## Al<sub>4</sub>Co<sub>2</sub>Ni (R3m, rhombohedral), (11-20)-oriented surface, 5.4-Å-thick slab
EAM (force field) results
surface energy: 2.17 J/m2

## SeTe<sub>5</sub>Zr<sub>3</sub> (P3m1, trigonal), neutral hydrogen interstitial, vs. pure elements, 36 atoms/cell
r²SCAN+D3(BJ) results
energy of formation: 0.94 eV